First-principles data

La3Rh4P4 (Immm); r²SCAN; ratio of the second-greatest to the greatest of the three principal plasma energies: 0.94; share of sunlight that a flat surface absorbs: 53 %; transmittance of daylight through a film 10 nm thick: 27 %; plasmonic quality −ε1/ε2 at 633 nm: 0.00; reflectance at 633 nm: 49 %; contrast of the reflectance between polarisations at 633 nm: 5 points
Sc4SbTe3 (P63/mmc); r²SCAN; ratio of the second-greatest to the greatest of the three principal plasma energies: 1; share of sunlight that a flat surface absorbs: 60 %; transmittance of daylight through a film 10 nm thick: 55 %; plasmonic quality −ε1/ε2 at 633 nm: 0.00; reflectance at 633 nm: 34 %; contrast of the reflectance between polarisations at 633 nm: 1 points
Zn$_{8}$Ni$_{4}$Mg (I4/mmm); r²SCAN; ratio of the second-greatest to the greatest of the three principal plasma energies: 1; share of sunlight that a flat surface absorbs: 35 %; transmittance of daylight through a film 10 nm thick: 29 %; plasmonic quality −ε1/ε2 at 633 nm: 0.13; reflectance at 633 nm: 54 %; contrast of the reflectance between polarisations at 633 nm: 10 points
SnY$_{3}$Se$_{2}$ (C2/c); r²SCAN; ratio of the second-greatest to the greatest of the three principal plasma energies: 0.99; share of sunlight that a flat surface absorbs: 60 %; transmittance of daylight through a film 200 nm thick: 0.00 %; plasmonic quality −ε1/ε2 at 555 nm: 0.00; reflectance at 555 nm: 35 %; contrast of the reflectance between polarisations at 555 nm: 1 points
Nb$_{2}$La$_{3}$N$_{6}$ (I4/mmm); r²SCAN; ratio of the second-greatest to the greatest of the three principal plasma energies: 1; share of sunlight that a flat surface absorbs: 68 %; transmittance of daylight through a film 10 nm thick: 60 %; plasmonic quality −ε1/ε2 at 633 nm: 0.00; reflectance at 633 nm: 25 %; contrast of the reflectance between polarisations at 633 nm: 2 points
W$_{2}$Ta (P6$_{3}$/mmc); r²SCAN; ratio of the second-greatest to the greatest of the three principal plasma energies: 0.90; share of sunlight that a flat surface absorbs: 42 %; transmittance of daylight through a film 200 nm thick: 0.00 %; plasmonic quality −ε1/ε2 at 555 nm: 0.00; reflectance at 555 nm: 54 %; contrast of the reflectance between polarisations at 555 nm: 1 points
Zr$_{3}$Mg$_{4}$ (I4/mmm); r²SCAN; ratio of the second-greatest to the greatest of the three principal plasma energies: 1; share of sunlight that a flat surface absorbs: 39 %; transmittance of daylight through a film 10 nm thick: 21 %; plasmonic quality −ε1/ε2 at 633 nm: 0.15; reflectance at 633 nm: 59 %; contrast of the reflectance between polarisations at 633 nm: 5 points
SnAu$_{2}$Sc$_{2}$ (P4/mbm); r²SCAN; ratio of the second-greatest to the greatest of the three principal plasma energies: 0.45; share of sunlight that a flat surface absorbs: 38 %; transmittance of daylight through a film 10 nm thick: 18 %; plasmonic quality −ε1/ε2 at 633 nm: 0.00; reflectance at 633 nm: 60 %; contrast of the reflectance between polarisations at 633 nm: 2 points
TiS (P$\bar{6}$m2); r²SCAN+rVV10 (remark: only rough, in a semimetal); ratio of the second-greatest to the greatest of the three principal plasma energies: 0.91
Ti3MoNi (Cmcm); r²SCAN; ratio of the second-greatest to the greatest of the three principal plasma energies: 1; share of sunlight that a flat surface absorbs: 36 %; transmittance of daylight through a film 10 nm thick: 15 %; plasmonic quality −ε1/ε2 at 633 nm: 0.11; reflectance at 633 nm: 63 %; contrast of the reflectance between polarisations at 633 nm: 1 points
Co$_{3}$U$_{2}$Si (P6$_{3}$/mmc); r²SCAN; ratio of the second-greatest to the greatest of the three principal plasma energies: 0.57; share of sunlight that a flat surface absorbs: 38 %; transmittance of daylight through a film 10 nm thick: 13 %; plasmonic quality −ε1/ε2 at 633 nm: 0.00; reflectance at 633 nm: 63 %; contrast of the reflectance between polarisations at 633 nm: 4 points
W$_{5}$Ta$_{2}$ (R$\bar{3}$m); r²SCAN; ratio of the second-greatest to the greatest of the three principal plasma energies: 1; share of sunlight that a flat surface absorbs: 37 %; transmittance of daylight through a film 200 nm thick: 0.00 %; plasmonic quality −ε1/ε2 at 555 nm: 0.00; reflectance at 555 nm: 56 %; contrast of the reflectance between polarisations at 555 nm: 1 points